{"formula": "Ba8Ag2Au3", "sg": "Cmmm", "xc": "r2SCAN", "volume-normalised absorption cross-section of a small spherical particle in water over 400–700 nm [μm²/μm³]": 39, "volume-normalised absorption cross-section of a small spherical particle in water over 700–1350 nm [μm²/μm³]": 8.6}
{"formula": "BaAc2BeS5", "sg": "I4/mcm, tetragonal", "xc": "r2SCAN", "formation enthalpy [eV per atom]": -2.25}
{"formula": "Ta4IrC2", "sg": "Cmcm, orthorhombic", "xc": "r2SCAN", "volume-normalised absorption cross-section of a small spherical particle in water over 400–700 nm [μm²/μm³]": 14, "volume-normalised absorption cross-section of a small spherical particle in water over 700–1350 nm [μm²/μm³]": 4.4}
{"formula": "LaNiPd", "sg": "P-6m2, hexagonal", "xc": "r2SCAN", "intraband plasma frequency [eV]": 3.11, "√⟨v_F²⟩ [×10⁵ m/s]": 2.65, "ρλ [×10⁻¹⁶ Ω m²]": 16.8, "ħω_p,min [eV]": 3.07, "plasma frequency along the direction where it is highest [eV]": 3.20, "ρλ product along the best axis [×10⁻¹⁶ Ω m²]": 15.6}
{"formula": "Tl4NpO5", "sg": "I4/m", "xc": "r2SCAN", "basal-plane hole effective mass [m0]": 1.0, "hole effective mass along [001] [m0]": 0.93}
{"formula": "SiBPN4", "sg": "R3, rhombohedral", "xc": "HSE06", "theoretical band gap [eV]": 5.64}
{"formula": "Sc2SnS", "sg": "R-3m, rhombohedral", "xc": "r2SCAN", "Sc-3d N(EF) per eV per Sc atom": 0.86, "Sn-5s N(EF) per eV per Sn atom": 0.028, "Sn-5p N(EF) per eV per Sn atom": 0.44, "S-3p N(EF) per eV per S atom": 0.054}
{"formula": "SrGaBi", "sg": "Pnma, orthorhombic", "xc": "r²SCAN+rVV10", "real permittivity ε′ at 633 nm": 9.6, "imaginary dielectric function ε2(633 nm)": 18}
{"formula": "NaNbS6", "sg": "Cc", "xc": "r²SCAN shifted to the HSE06 gap", "theoretical optical absorption onset relative to Eg [eV]": 0.09, "threshold energy for direct absorption of 10 per micrometer [eV]": 2.83, "direct optical absorption coefficient α at λ = 589 nm [per μm]": 0.00, "ideal PCE at 0.5 μm absorber thickness (direct transitions only) [%]": 10.3}
{"formula": "K2MnBr5", "sg": "I4mm, tetragonal", "xc": "r²SCAN+U+rVV10", "volume magnetization μ0M [T]": 0.18}
{"formula": "Rb3GaO3", "sg": "C2/m", "xc": "HSE06", "theoretical band gap [eV]": 4.09}
{"formula": "K2H2P2O6·2H2O", "sg": "P21/c, monoclinic", "xc": "r²SCAN shifted to the HSE06 gap", "589 nm refractive index for polarization 33° off the c-axis": 1.53, "index of refraction along b at a wavelength of 589 nm": 1.56, "RI at 589 nm (vibration direction 41° from a)": 1.57, "experiment": "K2H2P2O6(H2O)2 (phase not stated): refractive index 1.5314 (at 589 nm, middle principal value, 298 K)"}